{"compound": "potassium trichloride", "space_group": "#2", "system": "point defect S_Cl (4-fold site), substituted fraction x = 1/24", "method": "DFT-r2SCAN", "net spin moment of the cell [μB]": 1, "largest spin moment on one atom [μB]": 0.447}
{"compound": "Mg2Hf2Ti", "space_group": "#139", "system": "point defect V_Hf⁰, 25-atom supercell", "method": "DFT-r2SCAN", "density of states within about 0.4 eV of the Fermi level [states/eV per atom]": 0.739}
{"compound": "Ta2VFe (110)", "space_group": "#123", "system": "t_film = 4.3 Å", "method": "DFT-r2SCAN", "net moment [μB/atom]": 0.71}
{"compound": "Pt12PdIn3", "space_group": "#123", "system": "point defect Ge_In (site 1 of 2), substituted fraction x = 1/6", "method": "DFT-PBEsol", "substitution energy [eV]": 0.45}
{"compound": "LaInO", "space_group": "#129", "method": "SevenNet-0 (machine-learned potential)", "volume [Å³/atom]": 24.0}
{"compound": "Nb2Cr3Fe", "space_group": "#166", "system": "point defect Ti_Nb, substituted fraction x = 1/8", "method": "PBEsol+DMFT", "largest lasting moment of a d shell in the paramagnet [μB]": 0.788, "largest instantaneous moment of a d shell [μB]": 2.020}
{"compound": "Cu2BiSbS2F4", "space_group": "#38", "method": "DFT-r2SCAN", "volume [Å³/atom]": 17.2}
{"compound": "Cs3K2AuAs2", "space_group": "#166", "system": "point defect Ar_i⁰, 32-atom supercell", "method": "DFT-HSE06", "largest shift of a host atom [Å]": 1.042}